Computed values

compound & symmetry & method & remark & result \\
\hline
popovite (Cu5O10As2) & - & r²SCAN and HSE06 & - & electronic permittivity 3.93; ionic permittivity 5.53; refractive index 1.98; birefringence 0.180; reflectance below the gap 0.108; electronic polarisability 23.1 Å³ per formula unit \\
Ta2Cu3Tl3S8 & C2, #5 & r²SCAN and r²SCAN+rVV10 & - & electronic permittivity 6.42; ionic permittivity 9.91; refractive index 2.53; birefringence 0.157; reflectance below the gap 0.188; electronic polarisability 58.6 Å³ per formula unit \\
WLa3O6Cl3 & P63/m, #176 & r²SCAN & - & electronic permittivity 4.49; ionic permittivity 12.6; refractive index 2.12; birefringence 0.093; reflectance below the gap 0.129; electronic polarisability 27.0 Å³ per formula unit \\
RbTlS2O8 & R32, #155 & r²SCAN & has imaginary modes & electronic permittivity 2.89; refractive index 1.70; birefringence 0.023; reflectance below the gap 0.067; electronic polarisability 16.6 Å³ per formula unit; highest polar longitudinal frequency 1261 cm-1 \\
InY2SbO7 & Imma, #74 & HSE & - & electronic permittivity 3.83; refractive index 1.96; birefringence 0.007; reflectance below the gap 0.105; electronic polarisability 16.4 Å³ per formula unit \\
CuAlP2Se6 & R3 & HSE & - & electronic permittivity 7.24; refractive index 2.69; birefringence 0.701; reflectance below the gap 0.210; electronic polarisability 37.1 Å³ per formula unit \\
Cr2Ba2CsF11 & I4/mmm, #139 & HSE & - & electronic permittivity 2.21; refractive index 1.49; birefringence 0.013; reflectance below the gap 0.038; electronic polarisability 18.9 Å³ per formula unit \\
Ca4GeS5 & I4 & HSE & - & electronic permittivity 5.47; refractive index 2.34; birefringence 0.012; reflectance below the gap 0.161; electronic polarisability 32.6 Å³ per formula unit \\
Ba3V2S8 & R-3m & r²SCAN and r²SCAN+rVV10 & has imaginary modes & electronic permittivity 6.38; refractive index 2.53; birefringence 0.155; reflectance below the gap 0.187; electronic polarisability 51.4 Å³ per formula unit; highest polar longitudinal frequency 554 cm-1 \\
C8H24FeGe4N2S10 & I-4 & HSE & - & electronic permittivity 3.81; refractive index 1.95; birefringence 0.029; reflectance below the gap 0.104; electronic polarisability 71.8 Å³ per formula unit \\
ScGdS3 & Pnma, #62 & HSE & - & electronic permittivity 6.75; refractive index 2.60; birefringence 0.071; reflectance below the gap 0.197; electronic polarisability 16.9 Å³ per formula unit \\
VAlLa3Se7 & P63, #173 & HSE & - & electronic permittivity 6.99; refractive index 2.64; birefringence 0.007; reflectance below the gap 0.203; electronic polarisability 48.6 Å³ per formula unit \\